Calculated properties

| Formula | Case | Functional | Remark | Result |
|---|---|---|---|---|
| a Ge dangling bond (backed by three Si) near the interface of SiO2 on relaxed Si0.75Ge0.25(001) | 0.6 Å into the Si0.75Ge0.25 from interface 2 | r2SCAN | one site in one model; one charge is only metastable; the same calculation in HSE06 failed its lab check on Si and SiC | defect transition level (+1/0) above E_V of Si0.75Ge0.25 -0.43 eV |
| Si vacancy with added H near the interface of HfO2/SiO2 on Si0.75Ge0.25(001) strained to Si | 3.1 Å into the Si0.75Ge0.25 from interface 1, the upper (001) face of Si0.75Ge0.25 against SiO2 | HISS | one site in one model; one charge is only metastable; the same calculation in HSE06 missed its lab check | defect transition level (+1/0) above E_V of Si0.75Ge0.25 -0.01 eV; defect transition level (-1/-2) above E_V of Si0.75Ge0.25 1.43 eV |